| formula | symmetry | case | functional | surface energy σ [J/m²] |
|---|---|---|---|---|
| SrMg2Zn2(100) surface | I4/mmm, no. 139 | 13.3 Å thick | PET-MAD-S 1.6 (machine-learned potential) | 0.79 |